DFT results

We ran HSE06 hybrid DFT on Bi$_{4}$SiTe$_{7}$ (P$\bar{3}$m1) (remark: without spin-orbit coupling) and found that its theoretical band gap is 0.97 eV.
We ran r2SCAN, for the best-conducting or the mean polarisation on ordered Sc$_{1.5}$Ga$_{0.5}$N (P6$_{3}$/mmc) (remark: above a zero of ε1 at 1.09 eV that is too damped to count) and found that its energy of the lowest plasmon for the best-conducting or the mean polarisation is 13.50 eV.
When iron phosphate (Cmcm) is calculated with HSE06 with independent particles, at long wavelengths, the long-wave birefringence by independent particles on HSE06's bands is 0.140 and the long-wave refractive index by independent particles on HSE06's bands is 1.86. Measurements on FePO4 (phase not stated) find a refractive index of 1.77 (at 589 nm, greatest principal value).
We ran isotropic Eliashberg theory in r2SCAN on Sc3AlO (Pm-3m) (spin-orbit: if heavy) and found that its superconducting temperature by isotropic Eliashberg theory is 0.5 K.
When gamma-silicon nitride (Fd$\bar{3}$m) is calculated with r2SCAN meta-GGA, the theoretical Kane energy of the transition across the least direct gap is 0.01 eV.
When Ta$_{4}$W$_{3}$Ru (Im$\bar{3}$m) (spin-orbit: if heavy) is calculated with Ziman's formula (on r2SCAN's electron-phonon coupling, with PBEsol's spin-orbit correction), the rise of the phonon-limited resistivity with temperature at 300 K in r2SCAN, with any correction for spin-orbit coupling is 0.365 % per K.
When HgSnS3 (P21/m) is calculated with r2SCAN+rVV10, the free path beyond which half of the heat is carried at 300 K by the Boltzmann equation in r2SCAN is 10.0 nm, the mean lattice thermal conductivity with one isotope of each element at 300 K by the Boltzmann equation in r2SCAN is 1.55 W/(m K), the share of the heat-carrying phonons' scattering that is by four-phonon collisions at 300 K by the Boltzmann equation in r2SCAN is 18.3 % and the lattice thermal conductivity in its best direction at 300 K by the Boltzmann equation in r2SCAN is 2.80 W/(m K).
We ran DFT (PBEsol) on HfRuGa (P-62m) and found that its energy of formation is -0.63 eV/atom.
When ZrTaOs (Imma) is calculated with r2SCAN meta-GGA, the net moment is 0.00 μB/atom.
When rhombohedral antimony (R$\bar{3}$m) is calculated with r2SCAN+rVV10, the energy of formation is 0.00 eV/atom. Experimentally, Sb (amorphous, IV, explosive) has a formation enthalpy of 2.54 kcal/mol (298 K, relative to crystalline Sb III).
We ran r2SCAN meta-GGA on Lu$_{2}$IrGe$_{2}$ (C2/m) and found that its volume is 19.5 Å³/atom.
We ran HSE06 hybrid DFT on promethium oxide (Ia$\bar{3}$) (remark: 4f levels left out) and found that its theoretical band gap is 5.22 eV.
When the (010) face of Bi$_{4}$MgS$_{7}$ (Cm) is calculated with r2SCAN+rVV10, the surface energy is 0.63 J/m2.
When ordered Mg$_{0.5}$Hg$_{0.5}$Te (P$\bar{4}$m2) is calculated with r2SCAN+rVV10, the bulk modulus is 41 GPa.
When the (0001) face of NiGeO$_{3}$ (R$\bar{3}$) is calculated with r2SCAN+U, the surface energy is 1.05 J/m2.
When V$_{3}$Rh$_{5}$ (Amm2) is calculated with r2SCAN meta-GGA, the volume is 13.5 Å³/atom.